First-principles data

Mo2C (010)/BeSe (110) stack; r2SCAN+rVV10 with HSE06 band edges (remark: this method failed a lab check: a barrier's change between two metals on one substrate); n-type barrier height 1.55 eV; p-type barrier height 1.79 eV
Fm-3m Pt(100) on Pm-3m TlCl(100); r2SCAN+rVV10 with HSE06 band edges (remark: this method failed a lab check: a barrier's change between two metals on one substrate); n-type barrier height 1.10 eV; p-type barrier height 1.17 eV
amorphous Al0.7Sc0.3O1.5 on 4H-SiC; r2SCAN with hybrid band edges (remark: a learned potential made the glass; this method failed a lab check: barrier for electrons); ΔEc (insulator minus the semiconductor) 1.16 eV
Mo (110)/MgAl2O4 (110) stack; r2SCAN+rVV10 with HSE06 band edges (remark: this method failed a lab check: a barrier's change between two metals on one substrate); n-type barrier height 3.04 eV; p-type barrier height 4.23 eV
RuAl(110) on Al2O3(100) (β-gallia structure); r2SCAN+rVV10 with HSE06 band edges; n-type barrier height 2.73 eV
Gd/CdTe (001) Schottky contact; r2SCAN with HSE06 band edges (remark: this method failed a lab check: a barrier's change between two contacts on one III–V crystal; this method failed a lab check: a barrier's change between two nitrides or other such compounds on Si or Ge; 4f levels left out); n-type barrier height -0.145 eV; p-type barrier height 1.39 eV
Ta2GaC (0001)/ZnSnF6 (01-12) stack; r2SCAN+rVV10 with HSE06 band edges (remark: this method failed a lab check: a barrier's change between two metals on one substrate); n-type barrier height 0.0667 eV; p-type barrier height 6.26 eV
Ti (10-11)/MgGeP2 (100) stack; r2SCAN+rVV10 with HSE06 band edges (remark: this method failed a lab check: a barrier's change between two metals on one substrate); n-type barrier height 0.898 eV; p-type barrier height 1.19 eV
Cmcm SrSn(111) on R-3 BaSnF6(11-20); r2SCAN+rVV10 with HSE06 band edges (remark: this method failed a lab check: a barrier's change between two metals on one substrate); n-type barrier height 0.172 eV; p-type barrier height 7.58 eV
CuAl2 (211)/GaP (100) stack; r2SCAN+rVV10 with HSE06 band edges (remark: this method failed a lab check: a barrier's change between two metals on one substrate); n-type barrier height 1.53 eV; p-type barrier height 0.686 eV
Fm-3m Au(110) on Pnma CaSnO3(001); r2SCAN+rVV10 with HSE06 band edges (remark: this method failed a lab check: a barrier's change between two metals on one substrate); n-type barrier height 1.49 eV; p-type barrier height 2.72 eV
Cmcm CaAg(010) on P63/mmc K3Sb(0001), fit 4; r2SCAN+rVV10 with HSE06 band edges (remark: this method failed a lab check: a barrier's change between two metals on one substrate); n-type barrier height -0.393 eV; p-type barrier height 1.26 eV